Simulation summary

formula; symmetry; functional; result
Cr2MnFe; F-43m; DFT-r2SCAN; "shortest Cr–Cr distance 2.54 Å; shortest Cr–Fe distance 2.54 Å; shortest Cr–Mn distance 2.54 Å"
KPH2Cl8; P-1; r²SCAN+rVV10; "hull distance 33 meV per atom; cohesion energy 2.62 eV atom⁻¹; density 2.23 g/cm³"